Hf₃TiAl₂C₂ in P3̄m1, trigonal (P3̄m1 ordering, 0% unlike pairs) was studied in r2SCAN meta-GGA, where its volume per atom equals 15.9 Å3/atom.
Within DFT-LDA, BaAl2B2O7 in R32 (remark: doubtful) is found to have a hole effective mass m_h* harmonically averaged over directions of 4.367 m₀.
HgZnSTe in R3m was studied in PET-MAD-S 1.6 (machine-learned potential), where its volume per atom equals 27.2 Å3/atom.
CaPd₂ in Fd3̄m, cubic (lattice parameters set to CaAl₂ values) was studied in r2SCAN meta-GGA, where its density of states within about 0.2 eV of the Fermi energy equals 0.503 states/eV per atom.